DFT results

With optPBE-vdW, we obtain for the neutral Cu vacancy (VCu) in a sheet of cuprous iodide (CuI) (periodic cell with 36 atoms) (remark: doubtful) a workfunction of 5.10 eV. Calculations on the neutral Ni vacancy (VNi) (next to 1 Hf, 12 Ni and 1 P) in HfNi$_{11}$P (space group C2/m, monoclinic) (26-atom cell, chemical potentials of the pure elements) with HSE06 (remark: doubtful: it includes the strain energy of another functional's geometry) yield a defect formation energy of 0.93 eV. With PBEsol, we obtain for the (001) surface of Au$_3$CuIn (space group P2$_1$/c, monoclinic) (8.3-Å-thick slab) a γ$_{surf}$ of 1.04 J m⁻². With HSE06, we obtain for Sr$_2$Sb$_2$O$_2$S$_3$ (space group C2/m, monoclinic) a ⟨d$_{NN}$⟩ for Sb of 1.948 Å. Calculations on a Sb substitutional on Te (SbTe) (site 2 of 7) in ordered Sn$_{0.375}$Ge$_{0.625}$Se$_{0.125}$Te$_{0.875}$ (space group P1, triclinic) (1/14 substitution) with HSE06 yield a calculated largest spacing between adjacent energy levels near the Fermi level of 0.332 eV and a calculated E$_{gap}$ (HOMO-LUMO) of 0.000 eV. Calculations on the neutral P vacancy (VP) in Ga$_2$NP (space group P-4m2, tetragonal) (32-atom cell, chemical potentials of the pure elements) with PET-OMat-S (machine-learned potential) yield a defect formation energy of 2.14 eV. Calculations on CrFe3Sb4 (space group P-3m1) with r2SCAN yield a net spin moment of 0.93 μB/atom. Calculations on an isolated sheet of ordered SnPtS$_{0.5}$Se$_{3.5}$ (space group Cm, monoclinic) (thickness 1 layer) with rVV10 yield a calculated lowest direct band-gap energy E$_{dir}$ of 0.911 eV. Calculations on the (110) surface of ZrTiCoPd (space group P4mm, tetragonal) (6.3-Å-thick slab) with HISS (remark: doubtful: it includes the strain energy of another functional's geometry) yield a γ$_{surf}$ of 1.77 J m⁻². Calculations on SnPt$_2$STe$_4$Se (space group Cm, monoclinic) with optB88-vdW (remark: doubtful: it includes the strain energy of another functional's geometry) yield a mixing enthalpy with respect to Cm SnPt$_2$SSe$_5$ and Cm SnPt$_2$STe$_5$ of -1.813 meV per atom. With PBEsol, we obtain for a Mg substitutional on Ga (MgGa) (site 1 of 2) in GaB$_2$P$_3$ (space group P3m1, trigonal) (1/8 substitution) a ΔE$_{sub}$ of -0.11 eV. Calculations on a neutral W vacancy in WFeIr6 (space group P4/mmm) (32-atom cell) with HSE06 yield a D(E) averaged from about 0.4 eV below to about 0.4 eV above E$_F$ of 0.583 states/eV per atom, a net spin magnetic moment per cell of 0.001 Bohr magnetons and a highest spin magnetic moment among all atomic sites of 3.714 Bohr magnetons. Calculations on the neutral Zn vacancy (VZn) (site 1 of 3) in ordered Mg$_{0.125}$Cd$_{0.125}$Zn$_{0.75}$S (space group P-42m, tetragonal) (periodic cell with 32 atoms) with r2SCAN (remark: doubtful: the moment doesn't fit the electron count, so bands are partly filled on this k-mesh) yield a calculated largest spacing between adjacent energy levels near the Fermi level of 2.312 eV and a calculated E$_{gap}$ (HOMO-LUMO) of 0.000 eV. Calculations on the (010) surface of TiNbNi (space group Ima2, orthorhombic) (12.1-Å-thick slab) with HSE06 yield a workfunction of 3.45 eV. With PBEsol, we obtain for the (100) surface of CaMnFeSi$_2$ (space group I-4m2, tetragonal) (7.7-Å-thick slab) a D(E) averaged from about 0.2 eV below to about 0.2 eV above E$_F$ of 0.630 states/eV per atom and a highest spin magnetic moment among all atomic sites of 2.767 Bohr magnetons. Calculations on the (100) surface of La$_2$Al$_2$Ge (space group Cmcm, orthorhombic) (8.2-Å-thick slab) with r²SCAN+SOC (remark: doubtful: the cells may differ in a second way, such as a distortion that only some of them made, so their differences needn't come from the stated change) yield a workfunction of 3.20 eV.